Simulation summary

GGA-PBEsol gives LaCsTe2 (R-3m) a C13 of 18.66 GPa, a C33 of 45.43 GPa, a C44 of 17.41 GPa, a Poisson's ratio ν_H in the Hill approximation of 0.271, a longitudinal wave velocity of the polycrystalline aggregate of 2.956 km/s and a polycrystalline transverse sound velocity of 1.657 km/s.
mBJ gives ordered InSb0.75P0.25 (P-43m) an electron effective mass m* of 0.03 mₑ.
GGA-PBEsol gives BaYSb (P4/nmm) a ρ_0λ along c of 32.59 10⁻¹⁶ Ω m², a Poisson's ratio ν_H in the Hill approximation of 0.330, a longitudinal wave velocity of the polycrystalline aggregate of 2.899 km/s, a polycrystalline transverse sound velocity of 1.462 km/s and a Debye temperature from elastic constants of 149.9 K.
RPA@r2SCAN gives CdGeN2 (I-4m2) a heat of formation of 0.84 eV atom⁻¹.